Calculations on Ruddlesden-Popper Sr5Ti4O13 ((001) film at -1% biaxial strain, space group Ccce, the ideal Ruddlesden-Popper cell's axes a ≤ b) with PBEsol on r2SCAN+rVV10 geometries (remark: this method missed its lab check) yield an ε_∞ along a of 5.90, a clamped-ion permittivity along the b axis of 5.90 and an optical-frequency dielectric constant for E ∥ c of 5.63.

With ωB97X-D3(BJ), we obtain for the gas-phase oxygen transfer MoO3 + CO → MoO2 + CO2 an entropy of reaction at 298 K and 1 bar of 8.0 J/(mol K) and a vibrational zero-point term in Δ_rH of 7.2 kJ mol⁻¹.

With r2SCAN+rVV10, we obtain for one Ni atom on free-standing monolayer h-BN with a single B vacancy whose 3 rim atoms are replaced by O (remark: this method missed its lab check; an electronic state is unsure) an energy at the penetration transition state, referenced to the free atom of 0.55 eV, an energy change on moving one Ni atom from the bulk to the transition state for crossing the sheet of 5.40 eV and a relative energy of the pass-through transition state (zero: adatom on pristine sheet) of 1.21 eV.

Calculations on random vacancies on the Ti sublattice of TiN (titanium nitride) (Fm-3m) (5.8 defects per 100 lattice sites, i.e. 12% of the Ti sublattice) with r2SCAN on PBEsol geometries yield an approximate relative contribution of titanium to the PDOS at E_F of 87 % and an approximate relative contribution of nitrogen to the PDOS at E_F of 13 %.

Calculations on the aqueous cleavage of the Si-O bond of Si(OSiH3)2F-OSiH3 (a cluster model of SiO2) by HF with H3PO4 (3 further explicit waters, etchant at 1 mol/L, its parts already together, associative path) with ωB97M-V/C-PCM//B3LYP-D4 (remark: this method missed its lab check; the change with temperature is unreliable) yield a per-bond log10 TST rate (rate in s⁻¹) for 1 M preassociated etchant at T = 80 °C of 0.5 and a per-bond log10 TST rate (rate in s⁻¹) for 1 M preassociated etchant at T = 160 °C of 0.7.

Calculations on the reaction HCOOH → O2CH* + H* (by O-H scission, opening one of the surface's Si-O bonds) on methylated amorphous SiO2 with 2.8 Si-CH3/nm² and 1.4 OH/nm² (model of SiOCH) (cell footprint 1.45 nm²) with rev-vdW-DF2//r2SCAN+rVV10 (remark: r2SCAN+rVV10 missed its lab check on barriers; one patch of a glass that a learned potential made; the slab may have a lower form) yield an activation barrier from the adsorbed state of 1.62 eV and an E_TS − E(separated reactants) of 0.89 eV.

With DFT-r2SCAN, we obtain for HfO2:Sr (Pca2₁, 3.12% cation-site substitution, 1.56% of O sites vacant for charge balance) (biaxially strained (0%) (111) film, single Hf31SrO63 SQS, coherent polarization reversal by exchange of the polar and nonpolar spacer layers) (remark: the same calculation in r2SCAN+rVV10 missed its lab check; another path to the same state is lower; real films switch at far lower fields) a forward-switching intrinsic E_c, from the steepest gradient of the energy–polarization path of 13.1 MV/cm and an intrinsic coercive field for backward switching, from the steepest slope of the energy path of 11.1 MV/cm.

With harmonic transition-state theory on RPBE//rev-vdW-DF2, we obtain for the elementary step CH3C(O)CHC(O)CHO* + O* → CH3C(O)CHC(O)CO* + OH* on Cu(111) (remark: the barrier may be too low, as DFT didn't follow the whole path) a 200 °C forward rate constant per site at unit coverages, log10(k/s⁻¹) of 11.3, a 300 °C forward rate constant per site at unit coverages, log10(k/s⁻¹) of 11.9, a 400 °C forward rate constant per site at unit coverages, log10(k/s⁻¹) of 12.4 and a log10 k_b (s⁻¹ per site, unit coverages) at 300 °C of 6.6.

Calculations on the reaction Hf* + 2 BF3(g) → [2 B in Hf's place, with 2 F adsorbed]* + HfF4(g) at a top Hf atom (originally bonded to 5 O) on bare amorphous HfO2 (1.19 nm² cell) with HSE06-D3(BJ)//r2SCAN+rVV10 (remark: not checked against measurements; one patch of a glass that a learned potential made) yield an energy of reaction for the conversion of -2.36 eV.

Calculations on dissociative electron attachment to gas-phase AlH(SiH3) forming SiH3⁻ and AlH with r2SCAN-D4//ωB97X-D3(BJ) (remark: not checked against measurements) yield a 0 K thermochemical limit for the reaction of 0.46 eV.

With r2SCAN+rVV10, we obtain for the band of the La-F stretch of F bonded to three La (one mode per cell) on fluorinated hexagonal La2O3(0001), with 15.0 F per nm² (1.2 nm² cell) (remark: such values missed their lab check in r2SCAN+rVV10; one of several forms of this termination; less sure, as it couples to atoms that were held) a vibrational frequency in the harmonic approximation of 358 1/cm.

Calculations on H_i near the SiO2/4H-SiC interface on the polar c-plane faces (2.0 Å into the amorphous SiO2 from interface 2, the C face, (000-1), of 4H-SiC against SiO2, bonded to 1 O at charge +1, bonded to 1 C at charge -1) with DFT-HSE06 (remark: one site in one model; the H stays a proton, with its electrons on the stack's own atoms; this method missed its lab check) yield a C-13 isotropic hyperfine constant (A_iso) on the maximum-spin atom, charge state 0 of 105.4 MHz.

Calculations on the aqueous cleavage of the Si-O bond of Si(OSi(OH)3)2F-OSi(OH)3 (a cluster model of SiO2) by HF2⁻ (1 M etchant, 3 more waters treated explicitly, associative channel) with ωB97M-V/SMD//B3LYP-D4 (remark: this method missed its lab check) yield a ΔG‡ at 25 °C (maximum rise in G from the reactants or any prior minimum) of 52.1 kJ mol⁻¹, a lg(k/s⁻¹) per bond from Eyring theory at 25 °C and c(etchant) = 1 mol/L of 3.7 and a log10 of the dilute-limit bimolecular TST rate constant per bond in M⁻¹ s⁻¹ at 25 °C of 5.9.

With one-shot HSE06 on r2SCAN+rVV10 orbitals and geometries, we obtain for a free-standing (100) film of 6 cation layers cut from polar orthorhombic (Pca21) HfO2 (polar axis c, 1×2 cell, bare, doped with 1 Al for Hf and 1 interstitial H per 51 Å² cell, dopants in the outermost cation layer) (remark: not checked against measurements; the doped film is only metastable) an energy of solution of aluminum from corundum and H2O, forming monoclinic HfO2 of -1.141 eV per Al.

Calculations on the reaction Si-O + H2 → Si-H + H-O of one molecule with one Si-O bond in amorphous HfSiO4 network (at one 1.59 Å bond picked for a low transition state, with the attacked Si bonded to 4 O, and the leaving O to 1 Si and 1 Hf at an angle of 103° to the bond, at the transition state) with r2SCAN+rVV10 (remark: a learned potential made the glass; the attacked bond doesn't fully break) yield a Bader charge on the attacked Si atom of 3.21 e, a leaving O Bader charge of -1.42 e, a q_Bader(attacking H of the molecule) of -0.53 e and an AIM charge on the hydrogen atom being transferred of 0.49 e.

Calculations on a N_i center in corundum (alumina) (charge state 0, total spin 1/2, approximate point group C1) with PBEsol on HSE06 geometries yield a total spin population on the Al atoms of 0.05 electrons, a total spin population on the N atoms of 0.44 electrons and a total spin population on the O atoms of 0.51 electrons.